{"compound": "thermal ALD of TiSi2 on Si/Ti-terminated C54-TiSi2(131) (axes a < b < c) from Ti(N(CH3)2)3Cp, then SiH3CH3", "system": "doses: 10 Pa for 2 s then 100 Pa for 10 s, with 5 s purges", "method": "a mean-field microkinetic model on optB88-vdW//rev-vdW-DF2 (worse than guessing on published processes)", "remark": "this model missed its lab check; the precursor already loosens a ligand as it lands; the model has no sink for the precursor's carbon, so any that stays limits growth; saturation is unsure, as dense layers rebuild the surface; no growth of TiSi2, with solid SiC favoured; that may be false, as this functional puts deposition too far uphill", "net Si growth per cycle (100 °C) [atoms/nm²]": 0.00, "net Ti growth per cycle (100 °C) [atoms/nm²]": 0.00, "net Si growth per cycle (200 °C) [atoms/nm²]": 0.00, "net Ti growth per cycle (200 °C) [atoms/nm²]": 0.00, "net Si growth per cycle (300 °C) [atoms/nm²]": 0.00, "net Ti growth per cycle (300 °C) [atoms/nm²]": 0.00}